Calculated properties

A Zn atom (bonded to 4 O at 1.97 to 2.00 Å) in non-crystalline In-Zn oxide of metal composition In:Zn = 1:5 (quenched sample no. 6, free of defects) was studied in DFT-r2SCAN (remark: such values missed their lab check; a learned potential made the glass), where its electric quadrupole interaction constant C_Q(⁶⁷Zn) equals 8.3 MHz and its quadrupolar asymmetry parameter ηQ equals 0.52.

Within LAK on r²SCAN geometries, a Zn atom (bonded to 5 O; to 6 O without the defect; 3.01 Å from the defect) at an O vacancy holding two H (charge 0; as two H on metals; the missing O was bonded to 2 Ga and 2 Zn; nearest metals Ga at 2.2 Å, Ga at 2.4 Å, Zn at 2.5 Å, Zn at 2.6 Å and Ga at 3.6 Å) in amorphous Ga-Zn oxide (Ga:Zn = 2:1) (remark: such values missed their lab check; a learned potential made the glass) is found to have an electric quadrupole interaction constant C_Q(⁶⁷Zn) of 21.5 MHz.

Within HSE06 on r²SCAN geometries, a Zn atom (bonded to 4 O; 3.77 Å from the defect) at interstitial H (charge +1; as a hydroxyl; nearest metals Zn at 2.3 Å, Ga at 2.5 Å, Ga at 2.6 Å, In at 2.6 Å and In at 2.9 Å) in amorphous indium gallium zinc oxide with an atomic ratio of In:Ga:Zn = 2:1:3 (remark: such values missed their lab check; a learned potential made the glass) is found to have an electric quadrupole interaction constant C_Q(⁶⁷Zn) of 20.9 MHz.

Within DFT-r2SCAN, a Zn atom (bonded to 4 O at 1.90 to 2.15 Å) in non-crystalline Ga-Zn oxide of metal composition Ga:Zn = 1:1 (quenched sample no. 3, free of defects) (remark: such values missed their lab check; a learned potential made the glass) is found to have an electric quadrupole interaction constant C_Q(⁶⁷Zn) of -28.7 MHz and a quadrupolar asymmetry parameter ηQ of 0.88.

A Zn atom (bonded to 4 O; 3.88 Å from the defect) at interstitial H (charge +1; as a hydroxyl; nearest metals In at 2.6 Å, In at 2.7 Å, In at 3.0 Å, In at 3.1 Å and In at 3.1 Å) in non-crystalline In-Zn oxide of metal composition In:Zn = 2:1 was studied in LAK on r²SCAN geometries (remark: such values missed their lab check; a learned potential made the glass; includes a lasting rearrangement of the glass), where its electric quadrupole interaction constant C_Q(⁶⁷Zn) equals -19.8 MHz.

A Zn atom (bonded to 4 O; 3.28 Å from the defect) at an O vacancy holding one H (charge +1; as H on metal; the missing O was bonded to 1 Ga and 3 Zn; nearest metals Zn at 1.9 Å, Ga at 2.0 Å, Zn at 2.0 Å, Zn at 2.4 Å and Zn at 3.1 Å) in non-crystalline Ga-Zn oxide of metal composition Ga:Zn = 1:5 was studied in DFT-r2SCAN (remark: such values missed their lab check; a learned potential made the glass), where its electric quadrupole interaction constant C_Q(⁶⁷Zn) equals -19.2 MHz and its quadrupolar asymmetry parameter ηQ equals 0.79.

A Zn atom (bonded to 4 O; 2.59 Å from the defect) at interstitial H (charge -1; as H on metal; nearest metals Zn at 1.7 Å, Zn at 1.7 Å, Zn at 2.6 Å, Ga at 2.7 Å and Zn at 2.7 Å) in non-crystalline Ga-Zn oxide of metal composition Ga:Zn = 1:2 was studied in HSE06 on r²SCAN geometries (remark: such values missed their lab check; a learned potential made the glass; usually not the lowest form at this charge; the sign means little, as η is near 1), where its electric quadrupole interaction constant C_Q(⁶⁷Zn) equals -23.9 MHz.

A Zn atom (bonded to 4 O; 2.73 Å from the defect) at an O vacancy (charge 0; the missing O was bonded to 1 In and 3 Zn; nearest metals Zn at 1.7 Å, Zn at 1.8 Å, In at 2.2 Å, Zn at 2.7 Å and In at 3.0 Å) in non-crystalline In-Zn oxide of metal composition In:Zn = 1:2 was studied in LAK on r²SCAN geometries (remark: such values missed their lab check; a learned potential made the glass; it may ionize in a larger cell; includes a lasting rearrangement of the glass), where its electric quadrupole interaction constant C_Q(⁶⁷Zn) equals 20.9 MHz.

Within LAK on r²SCAN geometries, a Zn atom (bonded to 4 O; 2.76 Å from the defect) at interstitial H (charge -1; as H on metal; nearest metals Zn at 1.7 Å, Zn at 1.8 Å, Zn at 2.8 Å, Zn at 3.1 Å and In at 3.5 Å) in non-crystalline In-Zn oxide of metal composition In:Zn = 1:1 (remark: such values missed their lab check; a learned potential made the glass; usually not the lowest form at this charge) is found to have an electric quadrupole interaction constant C_Q(⁶⁷Zn) of -21.9 MHz.

A Zn atom (bonded to 4 O; 3.79 Å from the defect) (the higher in coupling of 2 such) at an O vacancy with one H 3.4 Å away (charge -1; as H on metal; the missing O was bonded to 4 Zn; the metals nearest to the vacant site are In at 1.8 Å, Zn at 1.9 Å, Zn at 1.9 Å, Zn at 2.7 Å and Zn at 3.1 Å) in non-crystalline In-Zn oxide of metal composition In:Zn = 1:3 was studied in DFT-r2SCAN (remark: such values missed their lab check; a learned potential made the glass; it may ionize in a larger cell; metals trap two of the electrons, and in HSE06 such forms are almost never as stable as charge +1), where its electric quadrupole interaction constant C_Q(⁶⁷Zn) equals -12.9 MHz and its quadrupolar asymmetry parameter ηQ equals 0.68.

Within LAK on r²SCAN geometries, a Zn atom (neighbours O at 1.92, 1.99 and 2.00 Å; H at 1.78 Å; nearest metal In at 2.90 Å; 1.78 Å from the defect) at interstitial H (charge -1; as H on metal; nearest metals Zn at 1.8 Å, In at 1.9 Å, Ga at 2.9 Å, Zn at 2.9 Å and In at 3.1 Å) in amorphous In-Ga-Zn oxide (In:Ga:Zn = 1:4:1) (remark: such values missed their lab check; a learned potential made the glass; usually not the lowest form at this charge) is found to have an electric quadrupole interaction constant C_Q(⁶⁷Zn) of 30.7 MHz and a quadrupolar asymmetry parameter ηQ of 0.28.

Within HSE06 on r²SCAN geometries, a Zn atom (bonded to 4 O; 2.90 Å from the defect) at an O vacancy with one H 2.9 Å away (charge -1; as H on metal; the missing O was bonded to 4 Zn; the metals nearest to the vacant site are Zn at 1.1 Å, Zn at 1.6 Å, Zn at 2.2 Å, Zn at 3.2 Å and Zn at 3.3 Å) in amorphous indium gallium zinc oxide with an atomic ratio of In:Ga:Zn = 1:1:4 (remark: such values missed their lab check; a learned potential made the glass; metals trap two of the electrons, and in HSE06 such forms are almost never as stable as charge +1; includes a lasting rearrangement of the glass) is found to have an electric quadrupole interaction constant C_Q(⁶⁷Zn) of 20.2 MHz.

A Zn atom (bonded to 4 O; 3.79 Å from the defect) at an O vacancy (charge +2; the missing O was bonded to 3 Ga; nearest metals Ga at 1.7 Å, Ga at 2.4 Å, Ga at 2.7 Å, Ga at 2.9 Å and Ga at 3.2 Å) in non-crystalline Ga-Zn oxide of metal composition Ga:Zn = 5:1 was studied in DFT-r2SCAN (remark: such values missed their lab check; a learned potential made the glass), where its electric quadrupole interaction constant C_Q(⁶⁷Zn) equals 17.8 MHz and its quadrupolar asymmetry parameter ηQ equals 0.65.

A Zn atom (bonded to 4 O; 3.68 Å from the defect) at interstitial H (charge -1; as a hydroxyl; nearest metals Ga at 2.6 Å, Ga at 2.7 Å, In at 2.9 Å, Ga at 3.0 Å and Ga at 3.4 Å) in InGaZnO4 in the amorphous state was studied in HSE06 on r²SCAN geometries (remark: such values missed their lab check; a learned potential made the glass; metals trap two of the electrons, and in HSE06 such forms are almost never as stable as charge +1; includes a lasting rearrangement of the glass), where its electric quadrupole interaction constant C_Q(⁶⁷Zn) equals -11.1 MHz.

A Zn atom (bonded to 4 O; to 5 O without the defect; 3.69 Å from the defect) at an O vacancy holding one H (charge +1; as H on metal; the missing O was bonded to 4 Zn; nearest metals Zn at 1.9 Å, Zn at 1.9 Å, Zn at 1.9 Å, Zn at 2.2 Å and Ga at 3.4 Å) in amorphous In-Ga-Zn oxide (In:Ga:Zn = 5:1:6) was studied in LAK on r²SCAN geometries (remark: such values missed their lab check; a learned potential made the glass), where its electric quadrupole interaction constant C_Q(⁶⁷Zn) equals -15.3 MHz.

A Zn atom (bonded to 5 O; 3.21 Å from the defect) at an O vacancy (charge 0; the missing O was bonded to 1 Ga and 3 Zn; nearest metals Zn at 1.5 Å, Ga at 2.2 Å, Zn at 2.4 Å, Zn at 2.6 Å and Ga at 3.1 Å) in amorphous indium gallium zinc oxide with an atomic ratio of In:Ga:Zn = 1:3:6 was studied in DFT-r2SCAN (remark: such values missed their lab check; a learned potential made the glass; it may ionize in a larger cell), where its electric quadrupole interaction constant C_Q(⁶⁷Zn) equals 13.5 MHz and its quadrupolar asymmetry parameter ηQ equals 0.65.